low-density amorphous InGaZnO4 (4.75 g/cm³), O atom (bonded to 3 In and 1 Ga; to 2 In and 1 Ga without the defect; 2.78 Å from the defect) at interstitial H (charge -1; as H on metal; nearest metals Ga at 1.6 Å, In at 2.6 Å, Zn at 2.7 Å, In at 3.4 Å and Ga at 3.6 Å) by r²SCAN (remark: such values missed their lab check; a learned potential made the glass; usually not the lowest form at this charge) => quadrupole coupling C_Q of ¹⁷O -2.27 MHz, field-gradient asymmetry η 0.42